Simulation summary

Within r2SCAN+rVV10, an antipolar Pbca Hf0.5Zr0.5O2 (211) slab in vacuum (5 cation layers) (indexing basis (a, b, c) = (10.0, 5.2, 5.1) Å, interleaved Hf and Zr planes, ε∥ = -3% (biaxial), both faces bare) (remark: not checked against measurements) is found to have a surface energy per unit area (mean of both faces, relative to the equally strained crystal) of 1.39 J m⁻², a ΔE vs. unstrained bulk m-phase (P21/c) of 477.0 meV per cation, a total energy of the uncleaved crystal at matching strain relative to that of undeformed monoclinic bulk (space group P21/c) of 108.2 meV per cation and a magnitude of the vacuum-level offset between the two faces of 0.67 eV.